Relaxed structures from a DFT study of the reaction SiH3N(CH3)2* → N(CH3)2* + SiH3* on Si-terminated MnP-type RhSi(011) (axes b < a < c) precovered with 3.8 PF3 per nm²

They can include metastable forms and reference structures, such as a clean host or a free molecule. Learned potentials proposed many of the starting structures, and made any amorphous part.

A slab (F18P6Rh48Si48), relaxed in rev-vdW-DF2 with the first 48 atoms held:
120
Lattice="13.2151 0 0 -5.5688 11.9845 0 0 0 25" pbc="T T F"
Si 12.645 1.027 6
Si 5.431 1.414 6
Si 7.949 4.023 6
Si 0.735 4.41 6
Si 3.253 7.019 6
Si 9.255 7.406 6
Si -1.443 10.016 6
Si 4.559 10.403 6
Rh 10.353 0.718 6.726
Rh 1.421 2.201 6.726
Rh 5.657 3.714 6.726
Rh 9.94 5.197 6.726
Rh 0.961 6.71 6.726
Rh 5.244 8.194 6.726
Rh -3.735 9.707 6.726
Rh 0.548 11.19 6.726
Rh 3.475 0.243 6.992
Rh 7.711 1.756 6.992
Rh -1.221 3.239 6.992
Rh 3.015 4.752 6.992
Rh 7.298 6.235 6.992
Rh -1.681 7.748 6.992
Rh 2.602 9.231 6.992
Rh 6.838 10.744 6.992
Si 3.701 2.543 7.718
Si 9.702 2.93 7.718
Si -0.995 5.539 7.718
Si 5.006 5.926 7.718
Si 7.524 8.535 7.718
Si 0.31 8.922 7.718
Si 2.828 11.531 7.718
Si -4.386 11.918 7.718
Si 0.161 2.173 8.795
Si 6.162 2.559 8.795
Si 8.68 5.169 8.795
Si 1.466 5.556 8.795
Si 3.984 8.165 8.795
Si -3.23 8.552 8.795
Si -0.712 11.161 8.795
Si 5.289 11.548 8.795
Rh 6.848 0.35 9.521
Rh 11.084 1.863 9.521
Rh 2.152 3.346 9.521
Rh 6.388 4.859 9.521
Rh -2.544 6.343 9.521
Rh 1.692 7.856 9.521
Rh 5.975 9.339 9.521
Rh -3.004 10.852 9.521
Rh 4.217 1.403 9.734
Rh 8.444 2.919 9.735
Rh -0.487 4.398 9.732
Rh 3.758 5.907 9.723
Rh 8.044 7.388 9.738
Rh -0.939 8.911 9.743
Rh 3.338 10.39 9.725
Rh 7.582 11.898 9.73
Si 9.121 0.707 10.462
Si 1.895 1.094 10.505
Si 4.471 3.678 10.517
Si 10.405 4.104 10.531
Si -0.249 6.676 10.513
Si 5.756 7.073 10.477
Si 8.289 9.662 10.521
Si 1.02 10.096 10.506
Si 5.603 0.461 11.641
Si 11.739 0.774 11.599
Si 0.887 3.459 11.607
Si 2.311 6.763 11.604
Si 4.727 9.44 11.615
Si -2.393 9.748 11.631
Si 7.019 3.8 11.654
Si 9.434 6.453 11.652
Rh 3.29 0.177 12.222
Rh -1.391 3.172 12.229
Rh 3.021 4.561 12.218
Rh 2.418 9.167 12.222
Rh 6.86 10.552 12.213
Rh 7.704 1.591 12.268
Rh 7.15 6.171 12.288
Rh -1.659 7.552 12.255
Rh 4.518 7.151 12.486
Rh 4.152 11.61 12.472
Rh 0.654 1.163 12.835
Rh 5.023 2.61 12.808
Rh 9.212 4.16 12.834
Rh 0.364 5.593 12.819
Rh 8.844 8.591 12.833
Rh -0.209 10.151 12.767
Si 9.96 1.908 12.977
Si 2.688 2.348 12.967
Si 5.226 4.983 13.019
Si 0.579 7.938 12.982
Si 6.468 8.366 13.049
Si -4.15 10.939 13.011
Si 1.879 11.331 13.008
Si -1.958 5.336 13.051
P -0.126 1.183 14.921
P 1.053 5.22 14.901
P 5.109 2.233 15.008
P 8.799 4.071 15.025
P 8.959 8.188 15.02
P -0.635 10.107 14.957
F 11.953 0.177 15.365
F 2.188 6.178 15.444
F 1.659 3.863 15.469
F -0.761 2.481 15.573
F -2.031 10.442 15.622
F 4.088 1.24 15.704
F 7.41 4.416 15.695
F 7.97 7.16 15.712
F 6.412 1.761 15.763
F 9.072 2.714 15.802
F -2.938 7.731 15.757
F -0.339 8.77 15.764
F 4.777 3.489 15.913
F 9.717 4.975 15.944
F 8.605 9.421 15.95
F 0.265 11.042 15.863
F 0.908 0.865 16.071
F 0.009 5.463 16.064
